Crystal; Space group; Method; Remark; Alloy formation enthalpy from the P31m parent compounds Cd6S5Se and Cd6Te5Se [meV/atom]
Cd6Te3S2Se; Cm, #8; MS2; doubtful: it includes the strain energy of another functional's geometry; 15.65